First-principles data

Q: What does DFT (LDA) give for ZrSnPt₃Se₁₀ (zirconium tin platinum selenide) (space group P3m1, no. 156) (P = 1.5 GPa)?
A: The density of states within about 0.4 eV of the Fermi level is 0.222 states/eV per atom.

Task: estimate the DFT-r2SCAN result for Ga₂Sb (gallium antimonide) (space group P6₃/mmc, no. 194) (+2.4% axial strain along [0001] at fixed cross-section).
Answer: density of states within about 0.2 eV of the Fermi level 0.372 states/eV per atom and uniaxial stress, positive in tension 1.780 GPa